Formula & System & Method & Remark & Infrared intensity I$_{⊥}$ (per cell, field perpendicular to the surface plane) [km/mol] \\
\hline
a-SiO$_{2}$ with 4.1 surface OH sites per nm² & band of the bend of OH bonded to Si (mixed with the motion of the slab's own bonds; the higher in wavenumber of 2 such; one mode per cell) at the reacting site before the step O-H* + Si2Cl6 → O-Si(SiCl3)Cl2* + HCl (SiCl3 = trichlorosilyl), cell area 1.5 nm² & rev-vdW-DF2 & not checked against measurements; one small patch, and a learned potential made the glass; less sure, as it couples to atoms that were held & 87 \\